HSE06+D3(BJ) gives Cl2FOP (space group P21/c) (at p = 4 GPa) (remark: without LO-TO splitting) a highest phonon wavenumber at q = 0 (without LO–TO splitting) of 1357 1/cm.
PBEsol predicts that TiMo3 intermetallic (space group Fm-3m) has an elastic constant C44 of 63.22 GPa, a ν_VRH of 0.347, a polycrystalline longitudinal sound velocity of 6.150 km s⁻¹, an isotropic aggregate VS of 2.978 km s⁻¹ and a θD from the mean sound velocity of 402.1 K.
PBEsol predicts that Ba2HfS2Se2 (space group I4/mmm) has an enthalpy of formation of -1.94 eV per atom.
r2SCAN+rVV10 predicts that thallium tin fluoride (TlSnF3) (space group R-3) has an effective mass of electrons of 0.83 mₑ.
PBEsol gives wurtzite CdS (space group P63mc) (-0.75% axial strain in the [1-100] direction) a strain energy Es of 0.251 meV/atom and a uniaxial stress (tension positive) of -0.370 GPa.
DD-r2SCANH gives Ca3S2Te (space group P-3m1) ((0001) biaxial strain, ε∥ = -2.25%, ε⊥ = 0) a calculated minimum vertical band gap of 3.241 eV.
r2SCAN predicts that Pb5S2Se3 (space group R3m) has a density of 6.069 g cm⁻³, a mean nearest-neighbor separation of 2.793 Å, a lattice parameter along the a axis of 4.107 Å, a c-axis lattice parameter of 75.12 Å and a ⟨d⟩ from the Pb site to its 4 NNs of 2.978 Å.
HSE06 predicts that potassium zinc fluoride (K3ZnF6) (space group P-1) (+3% biaxial strain parallel to (001)) (remark: doubtful: a missing or small moment may come from starting with too little spin, or none) has a density of states within about 0.2 eV of the Fermi energy of 0.562 states/eV per atom.
AM05 gives molybdenum ruthenium phosphide (MoRuP) (space group P-62m) (remark: doubtful: the average over energy may be far from the value at the Fermi level itself, and can even change the other way) a density of states within about 0.2 eV of the Fermi energy of 0.914 states/eV per atom.
revTPSS predicts that Sc2Al (space group I4/mmm) has an enthalpy of formation of -0.31 eV per atom.
TPSSh predicts that MgCd3Hg2Te6 (space group P3m1) (+2.4% uniaxial strain along [1-100]) has a calculated band gap of 0.74 eV.
LDA predicts that hafnium antimonide (Hf3Sb2) (space group R-3m) has an enthalpy of formation of -0.39 eV per atom.
AFQMC gives magnesium beryllium zinc telluride (MgBeZnTe3) (space group P3m1) an E_coh per atom of 2.926 eV per atom.
PET-MAD-S 1.6+D3(BJ) (machine-learned potential) predicts that silver aluminum telluride (AgAlTe2) (space group I-42d) has an enthalpy of formation of -0.41 eV per atom.
vdW-DF-C09 gives ordered Mg0.5Hg0.5S (space group R-3m) a volume per atom of 23.5 Å³ per atom.
TM gives NaRa2O6Br (space group Fm-3m) (remark: doubtful) a hole effective mass (harmonic mean over directions) of 2.489 mₑ.
r2SCAN+rVV10 gives GeS2Se2Sn (space group Pm) (remark: without LO-TO splitting) a highest phonon wavenumber at q = 0 (without LO–TO splitting) of 340 1/cm.
LDA (VWN) gives delafossite CoO2Pd (+1% axial strain in the [0001] direction) a density of states within about 0.2 eV of the Fermi energy of 0.205 states/eV per atom and a mean carrier speed at the Fermi energy of 4.314 10⁵ m/s.
r2SCAN+rVV10 gives Se2Te4W3 (space group P-6m2) (remark: without LO-TO splitting) a highest phonon wavenumber at q = 0 (without LO–TO splitting) of 292 1/cm.
OFR2 gives LaPd3Au2 (space group P6/mmm) a volume per atom of 19.0 Å³ per atom.
PET-OMAD-S (machine-learned potential) gives Al5As2Bi2Sb (space group R3m) an enthalpy of formation of -0.10 eV per atom.
PET-OMAD-S (machine-learned potential) gives MgPd2Al (space group Fm-3m) an enthalpy of formation of -0.82 eV per atom.
HSE06 predicts that MoCu2 intermetallic (space group I4/mmm) has a density of states within about 0.2 eV of the Fermi energy of 0.519 states/eV per atom, a mean carrier speed at the Fermi energy of 6.011 10⁵ m/s, an arithmetic mean of the Voigt and Reuss shear moduli of 64.78 GPa, a VRH Young's modulus of 173.7 GPa, an elastic constant C11 of 292.9 GPa and an elastic constant C12 of 127.5 GPa.
BLYP predicts that Fe4SbAs (space group Imma) has a density of states within about 0.4 eV of the Fermi energy of 0.880 states/eV per atom, a spin polarization near the Fermi level of -23.46 % and a maximum local spin moment of 2.517 Bohr magnetons.
MN12-SX gives HgSe4SiTl2 (space group I-42m) (+1.5% biaxial strain parallel to (100)) a calculated band gap of 1.88 eV.
r2SCAN+SOC predicts that rubidium tin cadmium telluride (Rb2SnCd2Te4) (space group C2/m) has a volume per atom of 36.9 Å³ per atom.
PBEsol predicts that Cs2S3SeSrZn2 (space group Cm) has a static k value of 10.1.
PBEsol gives kesterite Cu2ZnSiS4 (space group I-4) a lowest ω_opt(Γ) (< 0 if imaginary) of 79.82 1/cm, a mean phonon thermal conductivity κph at a temperature of 300 K of 8.523 W/mK, a lattice contribution to the thermal conductivity normal to the c axis at 300 K of 8.484 W/mK, a phonon thermal conductivity along the c-axis at 300 K of 8.601 W/mK and an isotopically pure lattice thermal conductivity κ_pure at 300 K, averaged over x, y and z of 8.606 W/mK.
GFN1-xTB (tight binding) gives ordered Si0.5Ge0.5 (space group P63mc) (+1% biaxial strain parallel to (10-10)) a strain energy Es of 2.088 meV/atom and a ⟨σ∥⟩ (tension positive) of 1.433 GPa.
r2SCAN gives Ti3Co2Cu intermetallic (space group P4/mmm) an enthalpy of formation of -0.30 eV per atom.
r2SCAN+SOC gives Pd2CuSn4 intermetallic (space group R-3m) (strained +1.8% in shear between [0001] and [1-100]) a density of states within about 0.2 eV of the Fermi energy of 0.350 states/eV per atom.
HSE06+D3(BJ) gives Bi2SnSe5 (space group P1) a calculated band gap of 1.54 eV.